Computed values

Cu₂ZnSnS₄ in I-42m, no. 121 / r2SCAN / lattice constant a: 5.404 Å / lattice constant c: 10.85 Å; vs experiment: a = 5.427, c = 10.848 Å (kesterite, powder, X-ray diffraction)
TaNbGe in Pnma, no. 62, (001) face, slab thickness = 12.7 Å / PBEsol / work function: 4.39 eV
Fe₂Ir in C2/m, no. 12 / HSE06 (remark: doubtful: it includes the strain energy of another functional's geometry) / formation energy: -0.20 eV per atom
LaPd5P in P4/mmm / r2SCAN / lattice constant a: 4.086 Å / lattice constant c: 7.189 Å
SrRhGa3 in I4mm, (100) surface, 8.7 Å film / r2SCAN / work function: 3.39 eV
Ba₂SrPd₉ in C2/m, no. 12, neutral Ba self-interstitial, 36 atoms/cell / MS-B86bl / density of states within about 0.4 eV of the Fermi level: 0.580 states/eV per atom
K₃AuSn₄ in Pmmn, no. 59, neutral He in an interstitial position, 32-atom cell, chemical potentials of the pure elements / PBEsol / formation energy: 0.23 eV
ordered Hf₀.₅Ti₀.₅As₀.₅P₀.₅ in P6₃mc, no. 186, Te atom occupying a P lattice site, substituted fraction x = 1/8 / HISS / density of states within about 0.4 eV of the Fermi level: 0.267 states/eV per atom
CaPt₂GaSi in P4/nmm, no. 129, (100) face, slab thickness = 4.1 Å / rev-vdW-DF2 (remark: doubtful: it includes the strain energy of another functional's geometry) / surface energy: 1.23 J/m²
ZrTiTe₃ in P2₁/m, no. 11, (010) face, slab thickness = 9.5 Å / HSE06 / work function: 4.55 eV
TaAs in I41md, Be substituting for As, 1 in 18 / r2SCAN+rVV10+SOC (remark: doubtful: it includes the strain energy of another functional's geometry) / substitution energy: 3.07 eV
ilmenite-type MgTiO₃, Au atom occupying a Mg lattice site, substituted fraction x = 1/8 / r2SCAN / substitution energy: 7.94 eV
Ta₂PtGe₂ in C2/m, no. 12 / PBEsol / bulk modulus: 188 GPa
PdCoO₂ delafossite, Fe atom occupying a Pd lattice site, substituted fraction x = 1/7 / r2SCAN (remark: doubtful: the run may have ended in a false, metastable or unconverged electronic or spin state) / density of states within about 0.4 eV of the Fermi level: 0.201 states/eV per atom / spin polarisation near the Fermi level: -12.80 % / net spin moment of the cell: 3.585 μB / largest spin moment on one atom: 3.398 μB
ZrNbAlC in P-6m2 / r2SCAN / computed band gap: 0.00 eV
BaSn₂Te₃ in Pmc2₁, no. 26 / PBEsol / computed band gap: 0.47 eV
Ba₂AuGa₃Al₄ in P-4m2, no. 115 / HSE06 / density of states within about 0.4 eV of the Fermi level: 0.297 states/eV per atom
In₅Ga₂P₅As₂ in Imm2, no. 44, Sb atom occupying an As lattice site (next to 4 In), substituted fraction x = 1/4 / r2SCAN / substitution energy: 0.69 eV
RuCu3Al8 in Pm-3m, Fe substituting for Al, 1 in 32 / r2SCAN / density of states within about 0.4 eV of the Fermi level: 0.382 states/eV per atom / spin polarisation near the Fermi level: -5.43 % / net spin moment of the cell: 3.038 μB / largest spin moment on one atom: 3.144 μB
Ag₂SnSe₃, thin (010)-oriented layer, approx. thickness: 13 Å, orientation: {110} (parent cubic basis), substitution: Te for outermost Se / HSE06 (remark: doubtful) / computed band gap: 0.22 eV
SrMg₄Ga₂ in Cmmm, no. 65, (100) face, slab thickness = 11.3 Å / HISS (remark: doubtful: it includes the strain energy of another functional's geometry) / surface energy: 0.91 J/m²
Cu₂ZnIn₂Se₂S₃ in Cm, no. 8 / PBEsol / bulk modulus: 70 GPa
Heusler TiNi₂Sn, (110) face, slab thickness = 6.4 Å / PBEsol / work function: 4.45 eV
alpha-V₂O₅ in Pmmn, no. 59, Ge atom occupying a vanadium lattice site, substituted fraction x = 1/8 / HSE06 (remark: doubtful: it relaxed to a cell whose proportions differ from the given one's by over 8%) / computed widest gap near the Fermi level: 3.413 eV / computed gap between filled and empty levels: 3.413 eV / net spin moment of the cell: 1 μB / largest spin moment on one atom: 0.806 μB; vs experiment: undoped V2O5 (Pmmn): band gap = 2.34 eV